Calculated properties

barium nickelate (BaNiO3) [P6_3cm]; r²SCAN+U; ΔEf: -1.88 eV/atom
Cu6TiO8 [I422]; r²SCAN+U; ΔEf: -1.21 eV/atom
HfCuGeAs [P4/nmm]; r2SCAN meta-GGA; ΔEf: -0.57 eV/atom
Fe2IrGa [F-43m]; r2SCAN meta-GGA; ΔEf: -0.26 eV/atom
Cu2VO3(AsO4) [Cm]; r²SCAN+U; ΔEf: -1.50 eV/atom
ordered Ga0.75Al0.25P [P-43m]; HSE06 hybrid DFT; ΔEf: -0.57 eV/atom
SrNiAs2 [Cmcm]; r2SCAN meta-GGA; ΔEf: -0.81 eV/atom
MgTa2O6 [P42/mnm]; HSE06 hybrid DFT; ΔEf: -2.97 eV/atom
FeB-type manganese monoboride; r2SCAN meta-GGA; ΔEf: -0.47 eV/atom; vs expt.: formation enthalpy = -75.3 kJ/mol (orthorhombic, 298.15 K)
Ti4N5 [I4/m]; r2SCAN meta-GGA; ΔEf: -1.73 eV/atom
Li4Sr2MgSi2N6 [C2/m]; r2SCAN meta-GGA; ΔEf: -1.03 eV/atom
ZrV2O6 [Cm]; r2SCAN meta-GGA; ΔEf: -2.93 eV/atom